* Sr2TiN2Br2 (I4/mmm), -1.6% uniaxial strain along [001]: PBE energy relative to the unstrained cell 0.145 meV/atom, uniaxial stress, positive in tension -0.149 GPa
* zirconium chloride (ZrCl₄) (P2/c), +0.75% biaxial strain in the (010) plane: LDA energy relative to the unstrained cell 0.321 meV/atom, mean in-plane stress, positive in tension 0.271 GPa
* Sr₂RuO₂S₂ (Imm2), +2% biaxial strain in the (001) plane, other dimensions held: PBEsol energy relative to the unstrained cell 10.07 meV/atom, mean in-plane stress, positive in tension 4.435 GPa
* Ni3Cu3Sn2 (Pm), -3% uniaxial strain along [100]: MACE-MPA-0 (machine-learned potential) energy relative to the unstrained cell 3.799 meV/atom, uniaxial stress, positive in tension -2.789 GPa
* ordered Hf₀.₅Zr₀.₅O₂ (P4̄m2), +1% uniaxial strain along [110]: PET-OMat-S+D3(BJ) (machine-learned potential) energy relative to the unstrained cell 1.457 meV/atom, uniaxial stress, positive in tension 4.208 GPa
* ordered Sn₀.₁₂₅Si₀.₃₇₅Ge₀.₅ (P4̄3m), -2.25% biaxial strain in the (111) plane: CHGNet 0.3.0 (machine-learned potential) energy relative to the unstrained cell 3.576 meV/atom, mean in-plane stress, positive in tension -1.165 GPa
* Ba₂RuSnO₆ (P4/mmm), -1% uniaxial strain along [100]: PET-OMat-S (machine-learned potential) energy relative to the unstrained cell 0.873 meV/atom, uniaxial stress, positive in tension -2.018 GPa
* CoAgAl (I4mm), -1.6% uniaxial strain along [001]: PET-OMAD-S (machine-learned potential) energy relative to the unstrained cell 0.917 meV/atom, uniaxial stress, positive in tension -1.321 GPa
* Ge3Si3N8 (R3), -1.5% biaxial strain in the (0001) plane: PBEsol energy relative to the unstrained cell 8.046 meV/atom, mean in-plane stress, positive in tension -8.073 GPa
* alpha-Ga₄GeO₈, -1% biaxial strain in the (010) plane: GFN1-xTB (tight binding) energy relative to the unstrained cell 1.412 meV/atom, mean in-plane stress, positive in tension -1.952 GPa
* Heusler TiFe2Sn (Fm-3m), -0.5% biaxial strain in the (001) plane: PBEsol energy relative to the unstrained cell 0.949 meV/atom, mean in-plane stress, positive in tension -2.013 GPa
* Re₃B (Cmcm), +2% uniaxial strain along [100]: PET-OMat-S (machine-learned potential) energy relative to the unstrained cell 4.907 meV/atom, uniaxial stress, positive in tension 6.249 GPa
* SnSiGe2 (Pm), +1.5% shear strain between [001] and [010]: SevenNet-l3i5 (machine-learned potential) energy relative to the unstrained cell 0.430 meV/atom, shear stress 0.362 GPa
* zinc-blende ZnS (F-43m), -0.5% uniaxial strain along [110]: PET-MAD-S 1.6 (machine-learned potential) energy relative to the unstrained cell 0.136 meV/atom, uniaxial stress, positive in tension -0.460 GPa
* SnPt₃S₂Se₆, two-dimensional (2D) nanosheet, -1.6% uniaxial strain along a shortest lattice vector: PBE energy relative to the unstrained cell 2.383 meV/atom, uniaxial stress, positive in tension -1.173 N/m
* iron(II) sulphate (FeSO₄) (Pnma), +2% uniaxial strain along [001]: MACE-MPA-0 (machine-learned potential) energy relative to the unstrained cell 0.882 meV/atom, uniaxial stress, positive in tension 1.117 GPa
* InGaPAs (P3m1), +1.5% uniaxial strain along [0001]: PET-OMAD-S (machine-learned potential) energy relative to the unstrained cell 2.179 meV/atom, uniaxial stress, positive in tension 1.905 GPa
* ordered W₀.₇₅Mo₀.₂₅S₁.₅Se₀.₅ (Imm2), -2% biaxial strain in the (010) plane: GFN1-xTB (tight binding) energy relative to the unstrained cell 9.864 meV/atom, mean in-plane stress, positive in tension -4.654 GPa
* ordered Ge₀.₅Si₀.₅O₂ (Cmmm), +1.5% uniaxial strain along [100]: PBEsol energy relative to the unstrained cell 2.619 meV/atom, uniaxial stress, positive in tension 6.911 GPa
* ordered W₀.₅Mo₀.₅O₃ (P4cc), -0.5% biaxial strain in the (100) plane: CHGNet 0.3.0 (machine-learned potential) (remark: doubtful) energy relative to the unstrained cell 0.465 meV/atom, mean in-plane stress, positive in tension -1.052 GPa
* TaNbO₅ (P2/m), -1.5% biaxial strain in the (001) plane: PET-MAD-S 1.6 (machine-learned potential) energy relative to the unstrained cell 3.908 meV/atom, mean in-plane stress, positive in tension -2.755 GPa
* MnFePdNi₅ (Amm2), +3% biaxial strain in the (001) plane: PET-OMat-S (machine-learned potential) energy relative to the unstrained cell 12.65 meV/atom, mean in-plane stress, positive in tension 5.333 GPa
* ordered Sc₀.₆In₀.₄N (R3̄m), +1.5% biaxial strain in the (0001) plane, other dimensions held: PBE energy relative to the unstrained cell 7.725 meV/atom, mean in-plane stress, positive in tension 6.580 GPa
* ordered Hg₀.₂₅Zn₀.₇₅S₀.₇₅Te₀.₂₅ (Cm), +0.75% uniaxial strain along [001]: r2SCAN energy relative to the unstrained cell 0.234 meV/atom, uniaxial stress, positive in tension 0.431 GPa